Mg2Ti5C3 in R-3m
functional: r2SCAN
wavelength of the dip in R(λ): 500 nm
reflectance at the dip: 37 %

BaRhIrB2 in I-4m2
functional: r2SCAN
wavelength of the dip in R(λ): 620 nm
reflectance at the dip: 35 %

ZrRu5Al4 in P4/mmm
functional: r2SCAN
wavelength of the dip in R(λ): 650 nm
reflectance at the dip: 37 %

Sc4NiCu2Ag in R-3m
functional: r2SCAN
wavelength of the dip in R(λ): 490 nm
reflectance at the dip: 31 %

BaHfSe3 in C222_1
functional: r2SCAN+rVV10
wavelength of the dip in R(λ): 750 nm
reflectance at the dip: 20 %

Y4Rh3In in P4/mmm
functional: r2SCAN
wavelength of the dip in R(λ): 530 nm
reflectance at the dip: 36 %

MgZr5P6 in C2/m
functional: r2SCAN
wavelength of the dip in R(λ): 640 nm
reflectance at the dip: 35 %

PtHg2 in P4/mmm
functional: r2SCAN
wavelength of the dip in R(λ): 400 nm
reflectance at the dip: 35 %

YAu2Ga2 in P4/nmm
functional: r2SCAN
wavelength of the dip in R(λ): 420 nm
reflectance at the dip: 44 %

Li3Rh2Zn in Fddd
functional: r2SCAN
wavelength of the dip in R(λ): 690 nm
reflectance at the dip: 55 %

La3Ga2Al in P4/mmm
functional: r2SCAN
wavelength of the dip in R(λ): 610 nm
reflectance at the dip: 57 %

Sc5Ni4Cu in P4/mmm
functional: r2SCAN
wavelength of the dip in R(λ): 560 nm
reflectance at the dip: 31 %

SrAgSn3 in I4mm
functional: r2SCAN
wavelength of the dip in R(λ): 660 nm
reflectance at the dip: 53 %

TaPt14Cu in P4/mmm
functional: r2SCAN
wavelength of the dip in R(λ): 740 nm
reflectance at the dip: 68 %

Ca4AuBi in P2_1/m
functional: r2SCAN
wavelength of the dip in R(λ): 540 nm
reflectance at the dip: 39 %

La2CSe in R-3m
functional: r2SCAN
wavelength of the dip in R(λ): 520 nm
reflectance at the dip: 23 %